{"formula": "V10Si6C", "sg": "P-31m", "case": "Ta substituting for V (site 3 of 3), 1 in 20", "xc": "HSE06", "substitution energy [eV]": -0.20}